tin oxide (SnO2) [I-42d], neutral H interstitial, 24-atom cell, O-rich
functional: MACE-MPA-0 (machine-learned potential)
formation energy: -0.6 eV

MnCoF4 [Cmm2], neutral Co vacancy, 24-atom cell, from the pure elements
functional: GGA-PBE
remark: doubtful
formation energy: 0.5 eV

Ga3AlP4 [P3m1], neutral P vacancy (site 2 of 4), 32-atom cell, from the pure elements
functional: SevenNet-l3i5 (machine-learned potential)
formation energy: 2.7 eV

ordered LiTa0.5Nb0.5O3 [R3], neutral H interstitial, 40-atom cell, from the pure elements
functional: PET-OMat-S (machine-learned potential)
formation energy: 0.1 eV

In3NPAs [P3m1], neutral N-on-P antisite (site 2 of 2), 36-atom cell, from the pure elements
functional: MACE-MPA-0 (machine-learned potential)
formation energy: 0.9 eV

HfTiZr2O8 [I-42m], neutral Ti-on-Zr antisite, 48-atom cell, from the pure elements
functional: r2SCAN meta-GGA
formation energy: 1.5 eV

NbW3S8 [Pmm2], neutral W vacancy (site 2 of 3), 24-atom cell, from the pure elements
functional: MACE-MPA-0 (machine-learned potential)
remark: doubtful: it includes the strain energy of another functional's geometry
formation energy: 4.4 eV

3C-SiC [F-43m], neutral C-on-Si antisite, 54-atom cell, Si-rich
functional: r2SCAN meta-GGA
formation energy: 4.7 eV